First-principles data

formula & system & method & remark & result \\
\hline
gaseous IrCp(C4H6) & name: (butadiene)(cyclopentadienyl)iridium & ωB97M-V//ωB97X-D3(BJ) & not checked against measurements; the ion is at best metastable & adiabatic electron affinity (the anion is rearranged) -0.70 eV; anion vertical detachment energy (the anion is rearranged) 1.35 eV \\
gaseous CH2NH2 & name: aminomethyl radical & CCSD(T)//ωB97X-D3(BJ) & the ion is at best metastable & adiabatic electron affinity -0.50 eV \\
gaseous CF3CF2CFCF2CF3 & - & ωB97M-V//ωB97X-D3(BJ) & not checked against measurements & adiabatic electron affinity 2.77 eV \\
gaseous GaMe2(vinyl) & name: dimethyl(vinyl)gallium & CCSD(T)//ωB97X-D3(BJ) & not checked against measurements; the ion is at best metastable & adiabatic electron affinity 0.01 eV; anion vertical detachment energy 0.70 eV \\
gaseous GeMe2(acac) & name: (acetylacetonato)dimethylgermanium & ωB97M-V//ωB97X-D3(BJ) & not checked against measurements & adiabatic electron affinity (the anion is rearranged) 1.37 eV \\
gaseous Rh(OH2) & name: aquarhodium & ωB97M-V//ωB97X-D3(BJ) & not checked against measurements; a ground state's spin is unsure & adiabatic electron affinity (the anion is in loosely held pieces) 0.85 eV \\
gaseous SiH2BrI & name: bromoiodosilane & CCSD(T)//ωB97X-D3(BJ) & not checked against measurements & adiabatic electron affinity 0.90 eV; anion vertical detachment energy 2.48 eV \\
gaseous MnBr(CO) & name: bromo(carbonyl)manganese & CCSD(T)//ωB97X-D3(BJ) & not checked against measurements; spin-contaminated; the ion may have a lower form & adiabatic electron affinity 1.31 eV; anion vertical detachment energy 1.54 eV \\
gaseous Si(NHtBu) & name: (tert-butylamido)silicon & PBE0-D3(BJ)//ωB97X-D3(BJ) & not checked against measurements; a ground state's spin is unsure; the ion is at best metastable & adiabatic electron affinity 0.15 eV; anion vertical detachment energy 0.39 eV \\
gaseous Rh(CO)(SMe2) & name: carbonyl(dimethyl sulfide)rhodium & ωB97M-V//ωB97X-D3(BJ) & not checked against measurements & adiabatic electron affinity 0.62 eV \\
gaseous CH3CH2SCH2 & - & ωB97M-V//ωB97X-D3(BJ) & not checked against measurements & adiabatic electron affinity 0.57 eV \\
gaseous Se(OiPr) & name: isopropoxoselenium & ωB97M-V//ωB97X-D3(BJ) & not checked against measurements & adiabatic electron affinity 1.80 eV \\
gaseous HfCl2(SMe) & name: dichloro(methanethiolato)hafnium & ωB97M-V//ωB97X-D3(BJ) & not checked against measurements; a ground state's spin is unsure & adiabatic electron affinity 1.13 eV \\
gaseous Al(GeH3)Cl & name: chloro(germyl)aluminium & ωB97M-V//ωB97X-D3(BJ) & not checked against measurements & adiabatic electron affinity 2.09 eV \\
gaseous HfCp(OH)3 & name: (cyclopentadienyl)trihydroxohafnium & B2GP-PLYP-D3(BJ)//ωB97X-D3(BJ) & not checked against measurements; the ion is at best metastable & adiabatic electron affinity -0.80 eV; anion vertical detachment energy 1.04 eV \\
gaseous MoCl2(NCMe) & name: (acetonitrile)dichloromolybdenum & CCSD(T)//ωB97X-D3(BJ) & not checked against measurements; a ground state's spin is unsure & adiabatic electron affinity 1.76 eV; anion vertical detachment energy 2.41 eV \\
gaseous GeCl2(SMe) & name: dichloro(methanethiolato)germanium & ωB97M-V//ωB97X-D3(BJ) & not checked against measurements & adiabatic electron affinity 3.40 eV \\
gaseous Ta(OH)3 & name: trihydroxotantalum & PBE0-D3(BJ)//ωB97X-D3(BJ) & not checked against measurements; the ion is at best metastable & adiabatic electron affinity 0.03 eV; anion vertical detachment energy 0.74 eV \\
gaseous In(NMe2) & name: (dimethylamido)indium & CCSD(T)//ωB97X-D3(BJ) & not checked against measurements; more diffuse functions might bind the anion more & adiabatic electron affinity 0.14 eV; anion vertical detachment energy 0.13 eV \\
gaseous InPh & name: phenylindium & ωB97M-V//ωB97X-D3(BJ) & not checked against measurements & adiabatic electron affinity 0.39 eV \\
gaseous Si(SiH3)Cl3 & name: trichloro(silyl)silane & r²SCAN-D4//ωB97X-D3(BJ) & not checked against measurements & adiabatic electron affinity 0.77 eV; anion vertical detachment energy 2.81 eV \\
gaseous SiCl2(NH2)2 & name: diaminodichlorosilane & r²SCAN-D4//ωB97X-D3(BJ) & not checked against measurements; the ion is at best metastable & adiabatic electron affinity 0.03 eV; anion vertical detachment energy 2.11 eV \\
gaseous B(iPr)Cl2 & name: dichloro(isopropyl)borane & CCSD(T)//ωB97X-D3(BJ) & not checked against measurements & adiabatic electron affinity 0.16 eV; anion vertical detachment energy 1.20 eV \\
gaseous WH2F3 & name: trifluorodihydridotungsten & CCSD(T)//ωB97X-D3(BJ) & not checked against measurements; a ground state's spin is unsure & adiabatic electron affinity 2.27 eV; anion vertical detachment energy 2.55 eV \\
gaseous SiCl3OSiCl2 & - & ωB97M-V//ωB97X-D3(BJ) & not checked against measurements & adiabatic electron affinity 3.17 eV \\
gaseous BCl(NH3) & name: amminechloroboron & B2GP-PLYP-D3(BJ)//ωB97X-D3(BJ) & not checked against measurements; the ion is at best metastable; a dipole-bound anion wouldn't show in this basis & adiabatic electron affinity (the anion is in loosely held pieces) -0.03 eV \\
gaseous Mo(Me-amd) & name: (N,N'-dimethylacetamidinato)molybdenum & PBE0-D3(BJ)//ωB97X-D3(BJ) & not checked against measurements; a ground state's spin is unsure & adiabatic electron affinity 0.46 eV; anion vertical detachment energy 0.66 eV \\
gaseous Hf(NMe2)4 & name: tetrakis(dimethylamido)hafnium (TDMAH) & r²SCAN-D4//ωB97X-D3(BJ) & not checked against measurements; the ion is at best metastable & adiabatic electron affinity -0.55 eV; anion vertical detachment energy 0.54 eV \\
gaseous AlMe3 & name: trimethylaluminium (TMA) & ωB97M-V//ωB97X-D3(BJ) & not checked against measurements; the ion is at best metastable & adiabatic electron affinity -0.19 eV; anion vertical detachment energy 0.49 eV \\
gaseous LuI & name: lutetium monoiodide & ωB97M-V//ωB97X-D3(BJ) & not checked against measurements; includes a large, rough spin-orbit shift; more diffuse functions might bind the anion more & adiabatic electron affinity 0.30 eV \\
gaseous FeF2(CO)3 & name: tricarbonyldifluoroiron & ωB97M-V//ωB97X-D3(BJ) & not checked against measurements; far from the other functionals; a ground state's spin is unsure & adiabatic electron affinity 1.55 eV \\
gaseous CF2ClBr & name: bromochlorodifluoromethane & r²SCAN-D4//ωB97X-D3(BJ) & not checked against measurements & adiabatic electron affinity 1.29 eV; anion vertical detachment energy 2.90 eV \\